Calculated properties

With r2SCAN+rVV10, we obtain for La2GeBi (space group Cmcm) a real dielectric function ε1(633 nm) of 7.5 and an optical dielectric constant (imaginary part, 633 nm) of 14.
With r2SCAN meta-GGA, we obtain for La4Sn5Ge2 (space group P2/m) a real dielectric function ε1(633 nm) of -2.5 and an optical dielectric constant (imaginary part, 633 nm) of 18.
With r2SCAN meta-GGA, we obtain for SrPt2Zn3 (space group P6/mmm) a real dielectric function ε1(633 nm) of -10 and an optical dielectric constant (imaginary part, 633 nm) of 9.8.
Calculations on Sr3Ag8Al3 (space group C2/m) with r2SCAN meta-GGA yield a real dielectric function ε1(633 nm) of -10 and an optical dielectric constant (imaginary part, 633 nm) of 13.
Calculations on Ca2GaSn (space group Amm2) with r2SCAN meta-GGA yield a real dielectric function ε1(633 nm) of 3.8 and an optical dielectric constant (imaginary part, 633 nm) of 21.
Calculations on Mg6RhIr (space group Pmm2) with r2SCAN meta-GGA yield a real dielectric function ε1(633 nm) of -6.5 and an optical dielectric constant (imaginary part, 633 nm) of 19.
With r2SCAN meta-GGA, we obtain for Y2PdGa10 (space group I4/mmm) a real dielectric function ε1(633 nm) of -2.7 and an optical dielectric constant (imaginary part, 633 nm) of 33.
Calculations on SrCaAg4In2 (space group R-3m) with r2SCAN meta-GGA yield a real dielectric function ε1(633 nm) of -10 and an optical dielectric constant (imaginary part, 633 nm) of 7.0.
Calculations on SrNiRhAs2 (space group I-4m2) with r2SCAN meta-GGA yield a real dielectric function ε1(633 nm) of -0.76 and an optical dielectric constant (imaginary part, 633 nm) of 8.8.
With r2SCAN meta-GGA, we obtain for Y2Ru3RhSi4 (space group P-4m2) a real dielectric function ε1(633 nm) of 4.4 and an optical dielectric constant (imaginary part, 633 nm) of 16.
Calculations on LiAuSb (space group F-43m) with r2SCAN meta-GGA yield a real dielectric function ε1(633 nm) of -5.2 and an optical dielectric constant (imaginary part, 633 nm) of 2.1.
Calculations on Zr3Pd12In (space group P4/mmm) with r2SCAN meta-GGA yield a real dielectric function ε1(633 nm) of 21 and an optical dielectric constant (imaginary part, 633 nm) of 43.
With r2SCAN meta-GGA, we obtain for MoCr5Si2 (space group P-4m2) a real dielectric function ε1(633 nm) of 3.5 and an optical dielectric constant (imaginary part, 633 nm) of 36.
Calculations on LaPdGe3 (space group I4mm) with r2SCAN meta-GGA yield a real dielectric function ε1(633 nm) of -2.6 and an optical dielectric constant (imaginary part, 633 nm) of 27.
Calculations on MgPdAl2 (space group Cmcm) with r2SCAN meta-GGA yield a real dielectric function ε1(633 nm) of -7.2 and an optical dielectric constant (imaginary part, 633 nm) of 11.
With r2SCAN meta-GGA, we obtain for Zr4CoSi (space group P4/mcc) a real dielectric function ε1(633 nm) of -2.2 and an optical dielectric constant (imaginary part, 633 nm) of 23.